Computed values

r2SCAN predicts that the 30° partial dislocation of Shockley type in CdTe (F-43m, No. 216) (Burgers vector 1/6⟨112⟩, line along ⟨110⟩, glide plane (111), core structure: glide set, unreconstructed, dipole array with cores 22 Å apart) (remark: not checked against measurements) has a shortest Cd-Te bond (at the Te core) of 2.76 Å and a longest Cd-Te bond (at the Te core) of 3.10 Å.